{"formula": "pair of bare Pt(111) and, as its reference, amorphous SiO2 with 4.1 OH/nm²", "case": "initial uptake of bis(cyclopentadienyl)ruthenium with no inhibitor, precursor gas at 10 Pa", "xc": "transition-state theory on optB88-vdW//r²SCAN+rVV10 (no better than guessing on published processes)", "remark": "r2SCAN+rVV10 missed its lab check on sticking probabilities; first steps on ideal surfaces, not a film's selectivity; one patch of a glass that a learned potential made; the slab has a lower form; this approach missed its lab check on selectivity; uptake on Pt(111) may be too high", "orders of magnitude by which uptake on Pt(111) is faster than on SiO2 at 150 °C": 14.4, "orders of magnitude by which uptake on Pt(111) is faster than on SiO2 at 250 °C": 11.6, "orders of magnitude by which uptake on Pt(111) is faster than on SiO2 at 350 °C": 9.6}